At the rev-vdW-DF2 level, Al(dmap) adsorbed on Al/Ni-terminated NiAl(110) (dmap: 1-dimethylamino-2-propoxide) shows a d(Al_ads–Ni_surf), shortest of 2.38 angstrom, a shortest bond from adsorbate Al to surface Al of 2.86 angstrom, a maximum C-C bond length within the adsorbate of 1.53 angstrom, an adsorbate Al–O bond length of 1.75 angstrom, an adsorbate C–O bond length of 1.41 angstrom and an adsorbate Al–N bond length of 2.12 angstrom.